Calculated properties

YAgO2 (P63/mmc) by GGA-PBEsol (remark: without LO-TO splitting) → highest phonon wavenumber at q = 0 (without LO–TO splitting) 653 cm^-1
NiAg2W3 (P4/mmm, No. 123), in the W3Ir2Ni lattice by GGA-PBEsol → electronic density of states near the Fermi level (within about 0.2 eV) 0.955 states/eV per atom, G_Hill 95.02 GPa, VRH-averaged elastic modulus E 257.7 GPa, elastic tensor component C11 388.7 GPa, elastic tensor component C12 221.0 GPa, elastic tensor component C13 271.5 GPa
PbBiAsSe5 (P-1) by HISS → volume per atom 29.4 Å³/atom
AuSr2P (R3m, No. 160) by N12 → lowest ω_opt(Γ) (< 0 if imaginary) 54.18 cm^-1
SnIn2Pt4Ca (R-3m, No. 166), in the CaAu4In2Sn lattice by GGA-PBEsol → elastic tensor component C11 87.36 GPa, elastic tensor component C12 72.51 GPa, elastic tensor component C13 36.93 GPa, elastic tensor component C33 -1.95 GPa, elastic tensor component C44 -0.14 GPa
Be3Zn3S4Te2 (P3m1), -1.5% biaxial strain in the (0001) plane by GGA-PBEsol → volume per atom 18.9 Å³/atom
CaGa2S4 (calcium gallium sulfide) (I4/m, No. 87) by r2SCANh → calculated Eg^dir 4.183 eV; vs experiment: CaGa2S4 (orthorhombic, Fddd): band gap = 4.2 eV
BiPbIn (Pnma, No. 62) by TM → calculated band gap 0.00 eV
In2Pt3 (P63/mmc, No. 194), under +1.8% shear between [0001] and [11-20] by SevenNet-l3i5 (machine-learned potential) → strain energy 0.523 meV per atom, shearing stress 0.482 GPa
RhCrV2Ta2 (P2/m, No. 10) by r²SCAN → D_calc 11.66 g cm⁻³, mean distance to the closest neighbouring atom 2.633 angstrom
Al3Co2Mo (P4/mmm, No. 123) by r²SCAN → electronic density of states near the Fermi level (within about 0.2 eV) 0.588 states/eV per atom, G_Hill 75.82 GPa, VRH-averaged elastic modulus E 200.7 GPa, elastic tensor component C11 337.1 GPa, elastic tensor component C12 88.59 GPa, elastic tensor component C13 175.8 GPa
MgPd2Y3 (P4/mmm, No. 123) by optB86b-vdW → calculated band gap 0.00 eV